Calculated properties

rhombohedral AuSb7Te2 (R-3m, #166) by PBEsol → volume 27.8 Å³ per atom
orthorhombic SiP2 (Pnma, #62), temperature: 300, bands: hse06, carriers: holes, doping: 19 by strained cells' stresses (r²SCAN) → longitudinal modulus, as AMSET was given it 49 GPa
beta-Cu3Sb by r2SCAN → net moment 0.00 μB per atom
monoclinic NaWO3(OH)·H2O (P21, #4) by r²SCAN+rVV10 → density 4.86 g/cm³, cohesive energy 4.83 eV/atom
rhombohedral GaAcO3 (R-3c, #167) by r2SCAN → mean energy of the longitudinal polar phonons 64 meV
LiTi2(PO4)3 (R-3c) by DD-r²SCANH → excess of the least direct gap over the band gap by DD-r2SCANH 0.00 eV
trigonal Ti6In2H (P-3m1, #164) by r2SCAN → resistivity at 300 K of a square wire 8 nm wide in r2SCAN 138.8 μΩ cm
monoclinic Ta2B2O7(C2O4) (Cm, #8) by r²SCAN+rVV10 → volume 17.2 Å³ per atom